compound; symmetry; system; method; remark; result
amorphous HfO₂ with 6.7 OH groups/nm²; -; "surface Hf atom (bonded to 6 O, and to O of the adsorbate; 3.2 Å below the adsorbate-free surface's top heavy atom) beside reacted HCOOH (split into CHO2 (on Hf) and H (on O)), surface coverage 0.84 nm⁻²"; r²SCAN ΔSCF on r²SCAN+rVV10 geometries; "its lab check passed, but had no case like this; one small patch, and a learned potential made the glass; other products may be lower; less sure for a transition metal in a compound"; "Hf 4f7/2 chemical shift referenced to the substrate's own Hf 4f7/2 line 0.20 eV; Hf 4f7/2 XPS shift due to initial-state effects, measured from the substrate's own peak 0.11 eV; final-state contribution to the Hf 4f7/2 core-level shift relative to the substrate peak 0.09 eV"
Ir(100) with one Ir atom 3.8 Å below the surface replaced by Mg; -; -; BEEF-vdW on rescaled rev-vdW-DF2 geometries; "the same calculation in rev-vdW-DF2 missed its lab check on pure metals; the real surface reconstructs, unlike this one"; E_sub (Mg replacing Ir, solid Mg and Ir as references) -0.56 eV
aqueous cleavage of the As-O bond of As(OH)2-OAs(OH)2 (a cluster model of the native oxide of a III-V compound of As) by H2O2 (keeping its O-O bond); -; direct reaction in 1 M etchant without forming an adduct, 3 extra explicit solvent waters; ωB97M-V/SMD//B3LYP-D4; this method missed its lab check; "Eel(reactant complex) − Eel(separated reactants) -47.5 kJ/mol; electronic energy of the transition state relative to the separated reactants (As-O forms, As-O breaks and H transfer) 44.0 kJ/mol; E_elec(PC) rel. to isolated reactants -29.8 kJ/mol"
the reaction Al(CH3)3* → Al(CH3)2* + CH3* on W(110); -; -; harmonic transition-state theory on rev-vdW-DF2; "this method missed its lab check on barriers; the saddle is mainly another motion than the bond's breaking"; "base-10 logarithm of the forward reaction rate constant in s⁻¹ at 200 °C 12.3; base-10 logarithm of the forward reaction rate constant in s⁻¹ at 300 °C 12.4; base-10 logarithm of the forward reaction rate constant in s⁻¹ at 400 °C 12.6; log10(k_rev/s⁻¹) at 300 °C, per site at unit coverages 5.6; log10 of the probability of reaction per surface impingement from the gas at 300 °C 0.0"
gaseous GeMe2I2⁻; -; doublet, anion of: diiododimethylgermane; ωB97X-D3(BJ); -; "Hirshfeld charge q(Ge) 0.15 e; Hirshfeld partial charge on each Me ligand -0.18 e; Hirshfeld (stockholder) charge of each I atom -0.40 e; integrated spin density on the Ge atom (Hirshfeld partitioning) 0.46; unpaired spin population on each methyl ligand from Hirshfeld analysis 0.06; Hirshfeld spin density on each iodine atom 0.21"
the gas-phase reaction Hf(CH3O)(MeCp)2(CH3) → Hf(CH3O)(MeCp)2 + CH3; -; -; a collision-limit estimate on ωB97M-V//PBE0-D3(BJ) with Lindemann falloff; not checked against measurements; decadic logarithm of the maximum rate coefficient in s⁻¹ at 300 °C in 100 Pa of N₂ -6.8
the gas-phase dissociative ionization e⁻ + SeCl(NMe2) → SeCl + NMe2⁺ + 2 e⁻; -; -; ωB97M-V//ωB97X-D3(BJ); "not checked against measurements; a ground state's spin is unsure; the ion is taken intact, though it has a lower isomer"; thermochemical onset at 0 K 11.11 eV
glassy Ga₂O₃; -; "O atom (bonded to 3 Ga; 1.74 Å from the defect) at an O vacancy holding two H (charge +2; as one H on metal and a hydroxyl; the missing O was bonded to 3 Ga; nearest metals Ga at 1.8 Å, Ga at 1.9 Å, Ga at 2.4 Å, Ga at 3.1 Å and Ga at 3.5 Å)"; HSE06 on r²SCAN geometries; "such values missed their lab check; a learned potential made the glass"; ¹⁷O quadrupole coupling constant (C_Q) 5.50 MHz
pristine C54-TiSi₂(001); -; "reaction Hf(NMe2)4 → C8H23HfN4* + H* (by C-H scission; Hf(NMe2)4 = tetrakis(dimethylamido)hafnium) at a full inhibitor layer of trimethoxy(propyl)silane (bound by Si(nPr)(OMe)3 → SiC5H13O2* + CH3O*; 1.3 per nm²), surface cell area 1.57 nm², p = 10 Pa"; transition-state theory on r²SCAN+rVV10; "not checked against measurements; an unconfirmed saddle; assumes that the H is carried off; the slab has a lower form; with estimated vibrations"; "log10(net TOF / s⁻¹) at 150 °C, without competing reactions -8.9; log10(net TOF / s⁻¹) at 250 °C, without competing reactions -8.6; log10(net TOF / s⁻¹) at 350 °C, without competing reactions -8.3"
aqueous-phase Ge–Si bond scission in the SiGe cluster model Ge(SiH₃)(OH)₂-SiH₃ by HF in the presence of acetic acid; -; extra explicit H2O: 3, etchant: 1 mol/L, preassociated, mechanism: associative; ωB97M-V/SMD//B3LYP-D4; "this method missed its lab check; ωB97M-V's barriers for Ge and SiGe are far above those from measured etch rates"; "contribution of the gas-phase electronic energy to Δ‡G at T = 25 °C 106.5 kJ/mol; continuum solvation contribution to ΔG‡ at 25 °C -21.4 kJ/mol; zero-point correction to the Gibbs free energy barrier at 25 °C 1.0 kJ/mol; thermal enthalpy contribution to ΔG‡ at 25 °C 0.2 kJ/mol; entropic barrier −TΔS‡ at 25 °C 53.8 kJ/mol"
cubic BAs; F-43m; Ni on B's site, charge -1, 2 unpaired electrons, no free-carrier scattering, 1e20 defects/cm³; HSE06 (partly with r²SCAN force constants) + T-matrix and Boltzmann transport; "the same calculation in r2SCAN missed its lab check on dopants that give free carriers; leaves out scattering by the defect's spin or reorientation; from a small supercell, whose images affect the defect strongly; rough, as an atom is too loosely held to be harmonic"; "mean phonon relaxation rate due to defect scattering at 1.5 THz 23 ns⁻¹; mean phonon relaxation rate due to defect scattering at 2 THz 21 ns⁻¹; mean phonon relaxation rate due to defect scattering at 3 THz 28 ns⁻¹; mean phonon relaxation rate due to defect scattering at 4 THz 120 ns⁻¹; mean phonon relaxation rate due to defect scattering at 6 THz 77 ns⁻¹; mean phonon relaxation rate due to defect scattering at 8 THz 71 ns⁻¹"
the gas-phase dissociative ionization e⁻ + SnMeCl2 → SnMeCl⁺ + Cl + 2 e⁻; -; -; r²SCAN-D4//ωB97X-D3(BJ); not checked against measurements; thermochemical onset at 0 K 11.09 eV